Calculated properties

At the LDA level, a neutral Te vacancy (next to 4 Zn) in MgZn6Se5Te2 in R3m (42-atom cell, from the pure elements) (remark: doubtful: the cell isn't fully relaxed) shows a defect formation energy of 2.82 eV.
At the WC level, neutral Va_In in InGa2AlAs4 in I-4 (40-atom supercell, elemental reference states) (remark: doubtful: it includes the strain energy of another functional's geometry) shows a defect formation energy of 3.35 eV.
According to AM05, neutral O_i in Ba2LaTaO6 in R-3 (30-atom supercell, elemental reference states) has a defect formation energy of 0.55 eV.
According to HSE06+D3(BJ), neutral Va_Sn (site 3 of 3) in MgSn3Zn2O6 in Cm (24-atom supercell, elemental reference states) (remark: doubtful: it includes the strain energy of another functional's geometry) has a defect formation energy of 4.77 eV.
According to SevenNet-l3i5 (machine-learned potential), neutral Va_Eu in pyrochlore europium stannate (44-atom supercell, elemental reference states) has a defect formation energy of 10.74 eV.
At the HSE06 level, neutral Va_Te (8-fold site) in Sc7As2Te2 in Imm2 (33-atom supercell, elemental reference states) (remark: doubtful: it includes the strain energy of another functional's geometry) shows a defect formation energy of 3.96 eV.
According to HSE06+D3(BJ), neutral Se_Te (site 1 of 3) in Ga8Te3SeS4 in P1 (32-atom supercell, elemental reference states) (remark: doubtful: it includes the strain energy of another functional's geometry) has a defect formation energy of -0.54 eV.
At the r2SCAN+D3(BJ) level, neutral Ca_Cu (4-fold site) in Ca2Cu3ZnGe4 in P-4m2 (30-atom supercell, elemental reference states) shows a defect formation energy of 0.82 eV.
At the LDA level, neutral Va_Ga (site 6 of 7) in InGa7As2Sb6 in P1 (32-atom supercell, elemental reference states) (remark: doubtful: it includes the strain energy of another functional's geometry) shows a defect formation energy of 2.59 eV.
At the HSE06 level, neutral Va_O (site 1 of 2) in TiVO3 in R32 (40-atom supercell, elemental reference states) (remark: not the ground state; doubtful: it includes the strain energy of another functional's geometry) shows a defect formation energy of 5.99 eV.
According to HSE06, neutral O_i in stillwellite-type lead borophosphate (24-atom supercell, elemental reference states) (remark: doubtful: it includes the strain energy of another functional's geometry) has a defect formation energy of 1.66 eV.
According to r2SCAN+rVV10, neutral H_i in WMo3S6Se2 in Imm2 (24-atom supercell, elemental reference states) (remark: doubtful: it includes the strain energy of another functional's geometry) has a defect formation energy of 1.40 eV.